DFT results

With DFT-r2SCAN, we obtain for monoclinic Bi2O6S (C2/c) a depth of the self-trapped hole's level of 0.99 eV and a hole self-trapping energy of 0.29 eV.

Calculations on monoclinic C3O3Rb (C2/m) with DFT-r2SCAN yield a depth of the self-trapped hole's level of 1.04 eV and a hole self-trapping energy of 0.468 eV.